Relaxed structures from a DFT study of the gas-phase oxidative addition Rh(hfac)(CO) + HCl → RhH(hfac)Cl(CO); hfac: hexafluoroacetylacetonate

They can include metastable forms and fragments. Learned potentials proposed many of the starting structures.

A free molecule (6 C, 1 Cl, 6 F, 2 H, 3 O and 1 Rh atoms, singlet), relaxed in ωB97X-D3(BJ):
19
pbc="F F F"
Rh 1.205 0.696 -1.597
C 2.952 1.363 -1.767
O 3.99 1.795 -1.883
Cl 0.941 1.108 -3.805
H 0.845 2.104 -1.269
O 1.463 0.206 0.37
C 0.548 -0.211 1.131
C -0.785 -0.493 0.823
H -1.443 -0.844 1.613
C -1.293 -0.376 -0.478
O -0.703 0.013 -1.519
C -2.762 -0.78 -0.748
F -3.406 -1.135 0.376
F -3.424 0.242 -1.301
F -2.798 -1.819 -1.592
C 1.044 -0.422 2.58
F 1.495 0.738 3.08
F 0.079 -0.879 3.391
F 2.052 -1.306 2.593

The reactants' complex (6 C, 1 Cl, 6 F, 2 H, 3 O and 1 Rh atoms, singlet), relaxed in ωB97X-D3(BJ):
19
pbc="F F F"
Rh -1.234 1.548 0.683
C -1.048 3.152 1.579
O -0.927 4.143 2.132
O -1.499 -0.216 -0.313
C -0.558 -1 -0.625
C 0.805 -0.857 -0.374
H 1.483 -1.633 -0.718
C 1.344 0.25 0.308
O 0.755 1.25 0.784
C 2.871 0.301 0.548
F 3.515 -0.73 -0.023
F 3.381 1.434 0.048
F 3.127 0.269 1.865
C -1.056 -2.257 -1.369
F -1.748 -1.903 -2.464
F -1.876 -2.965 -0.574
F -0.057 -3.064 -1.755
Cl -3.597 1.701 0.451
H -3.68 0.576 -0.181

An intermediate (6 C, 1 Cl, 6 F, 2 H, 3 O and 1 Rh atoms, singlet), relaxed in ωB97X-D3(BJ):
19
pbc="F F F"
Rh -1.086 1.277 1.211
C -0.923 1.844 2.974
O -0.814 2.189 4.053
O -1.28 0.67 -0.721
C -0.484 -0.103 -1.313
C 0.688 -0.688 -0.818
H 1.269 -1.334 -1.47
C 1.139 -0.469 0.488
O 0.622 0.229 1.401
C 2.444 -1.155 0.951
F 3.042 -1.842 -0.035
F 3.313 -0.239 1.403
F 2.179 -2.011 1.95
C -0.908 -0.395 -2.771
F -0.917 0.741 -3.482
F -2.142 -0.917 -2.794
F -0.082 -1.259 -3.382
Cl -3.195 2.373 0.948
H -2.867 1.091 1.408
